Simulation summary

Within r2SCAN meta-GGA, CuAuAgIn (P42/mmc) is found to have a density of 11.86 g/cm³, a ⟨dNN⟩ of 2.836 angstrom, an a of 4.011 angstrom, a c of 8.409 angstrom and a mean Cu-site bond distance (CN = 12) of 2.883 angstrom.